First-principles data

Calculations on hexagonal Cu5Ta [P-62m] with HSE06 hybrid DFT (remark: doubtful: it includes the strain energy of another functional's geometry) yield an energy relative to the P4/mmm structure of 49.30 meV/atom.

Calculations on tetragonal Co2SrBaO6 [P4/mmm] (initial structure: P4/m) with SevenNet-0 (machine-learned potential) yield an energy relative to the P4/mmm structure of 0.00 meV/atom.

Calculations on LaYAl2 [Amm2] with vdW-DF-cx (remark: doubtful: it includes the strain energy of another functional's geometry) yield an energy relative to the P4/mmm structure of 42.48 meV/atom.

With HSE06 hybrid DFT, we obtain for rhombohedral AuFe [R-3m] (remark: doubtful: it includes the strain energy of another functional's geometry) an energy relative to the P4/mmm structure of 139.4 meV/atom.